Computed values

FrLiPo (P4/nmm), (100) surface, 12.9 Å film by hybrid DFT (HSE06) → theoretical lowest direct bandgap 1.880 eV
NbW2MoTe8 (Pmm2, no. 25), I atom occupying a Te lattice site (I_Te) (next to 1 Nb and 2 W), 1 of 16 replaced by r2SCAN+rVV10 → substitutional energy -0.22 eV
Ba4SiGeTe8 (Pm, no. 6) by DFT (PBEsol) → V/N 36.2 Å3/atom
CdZn5SSe5 (Cm, no. 8), neutral Zn monovacancy (V_Zn) (site 2 of 5), 36-atom supercell, elemental reference states by DFT (LDA) (remark: doubtful: it includes the strain energy of another functional's geometry) → ΔEf 3.44 eV
Zr2IrP (P-1, no. 2), Nb atom occupying a Zr lattice site (Nb_Zr) (next to 3 Ir and 4 P), 1 of 16 replaced by r2SCAN+SOC → average DOS within approximately ±0.4 eV of the Fermi level 0.600 states/eV per atom
Y2Pt3Cu (P63/mmc) by optB88-vdW → theoretical electronic band gap 0.00 eV
Sc6NiZn5 (Cmmm) by HISS → theoretical electronic band gap 0.00 eV
Ti2Cr2C3N (R-3m, no. 166), (11-20) surface, 4.4 Å thick layer by hybrid DFT (HSE06) → average DOS within approximately ±0.2 eV of the Fermi level 0.288 states/eV per atom
PuNiC2 (Amm2, no. 38) by DFT (r2SCAN) → net magnetization 1.34 μ_B/atom
La2Y3Bi4Sb (Imm2, no. 44) by DFT (r2SCAN) → average nearest-neighbor distance around Y (CN = 6) 3.199 Å
MnCo2Al4 (R-3m, no. 166), Fe atom occupying a Mn lattice site (Fe_Mn), 1 of 6 replaced by BEEF-vdW → average DOS within approximately ±0.4 eV of the Fermi level 0.512 states/eV per atom, spin polarisation near the Fermi level 10.67 %, total spin magnetic moment of the cell 0.501 μ_B, largest atomic spin magnetic moment 2.759 μ_B
InAlGaAs2Sb (P1, no. 1) by DFT (r2SCAN) → V/N 26.6 Å3/atom